RPBE//r²SCAN+rVV10 run on otherwise clean GaP(110) surface, reaction C2H5* + H* → C2H6(g) (recombinative desorption) at two top atoms that face each other across a trough (Ga-C2H5 and P-H), periodic cell with a 1.25 nm² cross section (remark: not checked against measurements) finished: reaction energy to the separated products = -0.87 eV, surface reaction energy before desorption of the gaseous product = -0.68 eV, gaseous product desorption energy = -0.19 eV
HSE06 on r²SCAN geometries run on isolated In atom dissolved in compacted a-SiO2, most stable site in each amorphous cell, cell-averaged (remark: not checked against measurements; the glass is a bond-switching model) finished: (+3/+1) CTL above the VBM = 1.47 eV, (+1/0) CTL above the VBM = 6.10 eV
r²SCAN+rVV10 run on a-Al2O3 (7.2 OH/nm²), surface O atom (bonded to 2 Al; 4.8 Å below the adsorbate-free surface's top heavy atom) beside the adsorbed product of the step O-H* + InMe3 → O-InMe2* + CH4, adsorption density 0.90 nm⁻² (remark: one small patch, and a learned potential made the glass; the surface is metastable, as it has a lower form; the product may have lower forms) finished: distance from O to its nearest bonded Al neighbour = 1.70 Å, maximum O–Al bond length = 1.72 Å
HSE06 on r²SCAN geometries run on amorphous In-Ga-O with In:Ga = 2:1, In atom (bonded to 6 O; to 5 O without the defect; 3.92 Å from the defect) at an O vacancy (charge +2; the missing O was bonded to 2 In and 1 Ga; nearest metals Ga at 2.0 Å, In at 2.3 Å, In at 2.5 Å, Ga at 2.7 Å and In at 3.0 Å) (remark: such values missed their lab check, which had only other elements; a learned potential made the glass) finished: quadrupole coupling constant C_Q of ¹¹⁵In = -186 MHz
PBEsol run on SrTiO3 in the perovskite structure with 6 Ca and 6 Zr substituting for Sr and Ti, respectively, per 8 f.u., one stress-free quasi-random supercell, space group: P1, pseudocubic axes: a ≤ b ≤ c, single domain, temperature: 0 K, strain: fixed (remark: the same calculation in r2SCAN+rVV10 missed its lab check; the perovskite cell's tilts and polarity may come from its cation order; the cell is polar, so this may be a frozen ferroelectric's response; omits the quantum motion that keeps real SrTiO3 non-polar) finished: lowest principal value of the static dielectric constant κ = 31.8, second-largest eigenvalue of the total (electronic + ionic) dielectric tensor = 47.3, static dielectric constant ε_s (largest principal component) = 83.4
DD-RSH-CAM run on Pb2ZrTiO6 (space group R3m), interstitial Cr (remark: a lower state may be missing; less sure for a partly filled d or f shell; this method missed its lab check) finished: (+2/+1) CTL above the VBM = 3.10 eV, (+2/+1) CTL below the CBM = 1.32 eV
r²SCAN-D4/SMD//B3LYP-D4 with no outer waters and a literature proton hydration energy run on proton dissociation step [Zr(C6H6O7)(H2O)5]^2+ <=> [Zr(C6H5O7)(H2O)5]^+ + H^+ in water, ligand, in any protonation state: citrate (remark: the same calculation in ωB97M-V/SMD missed its lab check; the method's mean absolute error on like measurements is 4.0 log units) finished: ionisation constant pKa at 25 °C = -3.4
PBEsol run on a (111) superlattice of perovskite BaTiO3 and CaTiO3, 2 and 2 cation planes in turn, stress-free, space group R3, pseudocubic axes a ≤ b ≤ c (remark: not checked against measurements) finished: average Ti polar off-centering along a = 0.096 Å, average Ti polar off-centering along b = 0.096 Å, average polar shift of Ti in the c direction = 0.096 Å
transition-state theory on PBEsol with r²SCAN+rVV10's prefactor run on a single Mo adatom at an A step (with a square microfacet) of Os(0001) (remark: the same calculation in r2SCAN+rVV10 missed its lab check on barriers) finished: hop frequency per pathway along the bottom of the step at 25 °C = 3.4e-13 s⁻¹, hop frequency per pathway along the bottom of the step at 100 °C = 4e-08 s⁻¹, hop frequency per pathway along the bottom of the step at 250 °C = 0.024 s⁻¹, hop frequency per pathway along the bottom of the step at 400 °C = 39 s⁻¹
ωB97M-V//ωB97X-D3(BJ) run on the gas-phase ligand exchange GeCl4 + BBr3 → GeBrCl3 + BBr2Cl (remark: not checked against measurements) finished: 298 K activation enthalpy for the singlet channel measured from the separated-reactant asymptote = 101.3 kJ mol⁻¹
r²SCAN on r²SCAN+rVV10 geometries run on antipolar o-HfO2 (100) film (Pbca, freestanding, 6 cation layers thick), 2 adsorbed HF per face per 26 Å² surface unit cell, indices based on a 10.0 × 5.2 × 5.0 Å unit cell (remark: not checked against measurements; the bare film is only metastable) finished: adsorption energy per HF relative to the bare film (negative if favorable) = -2.492 eV
r2SCAN run on amorphous In-Ga-Zn oxide (In:Ga:Zn = 4:1:1), O atom (bonded to 3 In; 3.66 Å from the defect) at an O vacancy (charge +2; the missing O was bonded to 4 In; nearest metals In at 2.0 Å, In at 2.3 Å, In at 2.5 Å, In at 2.6 Å and In at 3.1 Å) (remark: such values missed their lab check; a learned potential made the glass; includes a lasting rearrangement of the glass) finished: ¹⁷O C_Q = 2.57 MHz, EFG asymmetry parameter η = 0.67
r²SCAN+rVV10 run on a 3-atom Nb cluster on Ru(0001), with a full layer of H in fcc hollows (remark: this method missed its lab check; reactions weren't searched for, so a lower one may exist) finished: energy of the surface-bond-breaking configuration relative to the lowest-energy intact configuration = -3.80 eV
r²SCAN with HSE06 band edges run on tetragonal InAlP2 (space group P-4m2), Pd interstitial (Pd_i), best-case growth conditions for incorporation, μ_Pd = -0.79 eV with the elemental standard state as zero (remark: a lower state may be missing; not converged with the cell's size; the defect may not keep this charge in a larger cell; not checked against measurements) finished: formation energy at the VBM for charge state +2 = 1.47 eV
r²SCAN with half a core hole run on amorphous In-Zn-O with In:Zn = 2:1, O atom (of a hydroxyl; neighbours Zn at 1.96 Å (which has 4 O), In at 2.30 Å (6 O), In at 2.30 Å (5 O); H at 0.975 Å; 0.98 Å from the defect) at interstitial H (charge +1; as a hydroxyl; nearest metals In at 2.6 Å, Zn at 2.6 Å, In at 2.7 Å, In at 2.7 Å and In at 3.0 Å) (remark: such values missed their lab check; a learned potential made the glass; includes a lasting rearrangement of the glass) finished: chemical shift of the O K absorption edge onset vs. the same atom with the defect absent = 2.04 eV, O K-edge absorption centroid shift relative to the same atom without the defect = 1.73 eV
HSE06 run on a-ZrO2/a-SiO2 interface with a nearby oxygen vacancy, 0.6 Å from interface 2 in a-ZrO2, coordinated by 1 Si and 2 Zr (remark: one site in one model; shallow levels aren't counted; the defect moves or rebonds away from this site; includes a wider rearrangement of the stack; a lower structure may be missing) finished: stable charge state q at E_F = E_V (amorphous ZrO2) = 2 e, equilibrium defect charge in the n-type limit, E_F = E_C of amorphous ZrO2 = -2 e
TASK on r²SCAN geometries run on hafnium-doped anatase TiO2 (I41/amd), 3.12% Ti-site substitution, 9.1×10²⁰ cm⁻³, neutral dopants on a regular lattice, r2SCAN cell of the dopant-free crystal, SOC off (remark: the same calculation in HSE06 missed its lab check) finished: calculated change in E_g with doping (host-like valence edge to host-like conduction edge) = 0.038 eV
RPBE run on H grain-boundary diffusion in fcc Au along the Σ5 (310)[001] symmetric tilt boundary (remark: the same calculation in r2SCAN missed its lab check) finished: interstitial H E_m ∥ [001] = 0.13 eV, interstitial H E_m ∥ [1-30] = 0.23 eV
spin-polarized r²SCAN+rVV10 on geometries relaxed without spin run on PbZr0.5Ti0.5O3(001) thin-film capacitor (polar tetragonal P4mm phase) with Ir-terminated IrAl(001) electrodes at zero bias (short circuit), 17 cation planes thick, ending in PbO, ordered alloy, CsCl-type IrAl strained to fit the film, abrupt single-domain model (remark: the same calculation in HSE06 missed its lab check; the electrode is strained by up to 5.7%) finished: electron barrier height for polarization directed away from the interface = 1.16 eV, electron injection barrier at the electrode to which the polarization points = 1.32 eV, Φ_p (P pointing away from the interface) = 1.64 eV, φ_Bp at the interface where P points from the film into the electrode = 1.48 eV
HSE06 run on monoclinic ScAl7N8 (space group Cm), substitutional Ca impurity at the Sc site (Ca_Sc), ordered alloy (remark: a lower state may be missing; not checked against measurements) finished: 300 K emission peak width (FWHM) for capture of a CBM electron by the 0 charge state = 0.62 eV
transition-state theory on RPBE run on single W adatom on Mg-substituted Al(111) (Mg in 1/4 of the top layer) (remark: not checked against measurements; the adatom is metastable, as it's lower once it enters or rearranges the surface; functionals disagree on its spin; the added element's arrangement is assumed; the prefactor is assumed, and may be tenfold off) finished: rate per path of the adatom exchange mechanism with a surface-layer atom at 25 °C = 2.3e+10 s⁻¹, rate per path of the adatom exchange mechanism with a surface-layer atom at 100 °C = 8.8e+10 s⁻¹, rate per path of the adatom exchange mechanism with a surface-layer atom at 250 °C = 4.5e+11 s⁻¹
optB86b-vdW on r²SCAN geometries run on cubic AuAl2 (space group Fm-3m), Mn diffusion via vacancies, replacing aluminum, with an aluminum-site vacancy as its partner (remark: the same calculation in r2SCAN missed its lab check) finished: diffusion activation energy at constant vacancy concentration = 0.92 eV
r²SCAN+rVV10 run on 2H-MoS2 (space group P63/mmc) with Cl replacing 1% of the S atoms (3.7×10²⁰ cm⁻³), bulk layered crystal, periodic array of neutral dopants, at the undoped r2SCAN+rVV10 lattice, site symmetry m (remark: not checked against measurements; another form is close in energy, and other methods may prefer it) finished: average relative change in lattice parameter for an unconstrained cell = 0.038 %, lattice strain parallel to c on releasing the cell constraint = 0.042 %, lattice strain perpendicular to the c axis upon cell relaxation = 0.035 %, linear lattice dilation per unit dopant density = 1.02 Å3, calculated bandgap shift caused solely by the dopants' lattice strain = 0.002 eV
r2SCAN run on diamond (C), pair made of a substitutional O dopant and a substitutional Al dopant (O_C–Al_C), charge -1, Cs symmetry, atom: the defect's O, with 2 C and 1 Al as neighbours finished: Einstein frequency along the stiffest axis (all other atoms fixed) = 969 cm⁻¹, Einstein wavenumber along the intermediate principal axis (all other atoms fixed) = 891 cm⁻¹, single-atom vibrational frequency in the softest direction with all other atoms frozen = 497 cm⁻¹